* chalcopyrite silver aluminum disulfide: DFT-LDA formation energy -0.87 eV/atom
* CsSnH2Br (Cm): r2SCAN meta-GGA formation energy -0.59 eV/atom
* Ag₂AlBS₄ (I-4, #82): DFT (PBEsol) formation energy -0.53 eV/atom
* Ga2Sc2BN5 (Imm2): vdW-DF-C09 (remark: doubtful: it includes the strain energy of another functional's geometry) formation energy -1.10 eV/atom
* CdHg₄S₂Se₃ (R3m, #160): DFT (PBEsol) formation energy -0.28 eV/atom
* ordered ZnS₀.₆Se₀.₄ (R3m, #160): DFT (PBEsol) formation energy -0.75 eV/atom
* Mg2Zn2SnGeO8 (C2/m): DFT-LDA (remark: doubtful: it includes the strain energy of another functional's geometry) formation energy -2.27 eV/atom
* ordered Ta₀.₄Nb₀.₆N (P-6m2, #187): DFT-LDA (remark: doubtful: it includes the strain energy of another functional's geometry) formation energy -1.57 eV/atom
* B19 VPt (Pmma): DFT-LDA formation energy -0.57 eV/atom
* HfCrPt₄ (Pmmm, #47): r2SCAN meta-GGA (remark: not the ground state; doubtful) formation energy -0.64 eV/atom
* Hf₂NbTiN₄ (Pmm2, #25): HSE06 hybrid DFT (remark: doubtful: it includes the strain energy of another functional's geometry) formation energy -1.59 eV/atom
* RuAs₄ (P-1, #2): SevenNet-l3i5 (machine-learned potential) formation energy -0.23 eV/atom
* SrCa₂NAs (P4/mmm, #123): DFT (PBEsol) formation energy -1.09 eV/atom
* LaRh3B (Pm-3m): DFT (PBEsol) formation energy -0.68 eV/atom
* HfTiFe10 (C2/m): DFT (PBEsol) (remark: doubtful: it relaxed to a cell whose proportions differ from the given one's by over 8%) formation energy -0.09 eV/atom
* ScInSb₂Se₆ (R3m, #160): optB88-vdW (remark: doubtful: it includes the strain energy of another functional's geometry) formation energy -0.67 eV/atom
* InAl₂BAs₄ (Amm2, #38): PET-MAD-S 1.6 (machine-learned potential) formation energy -0.21 eV/atom
* CsRbS (P4₂/mmc, #131): PET-OMAD-S (machine-learned potential) formation energy -1.05 eV/atom
* La₃Cu (P4/mmm, #123): PET-OMat-S (machine-learned potential) formation energy -0.06 eV/atom
* BaP₂B₂O₇ (R-3m, #166): OFR2 (remark: doubtful: it includes the strain energy of another functional's geometry) formation energy -2.34 eV/atom
* InVO₄ (indium orthovanadate) (I4₁/amd, #141): DFT (PBEsol) formation energy -2.03 eV/atom
* Sb₃Ga₂PAs₄ (Imm2, #44): r2SCAN+SOC formation energy 0.06 eV/atom
* CoNi3Cu8 (P-3m1): OFR2 (remark: doubtful: it includes the strain energy of another functional's geometry) formation energy 0.04 eV/atom
* NbOI₂ (niobium oxydiiodide) (C2, #5): HSE06+D3(BJ) formation energy -1.60 eV/atom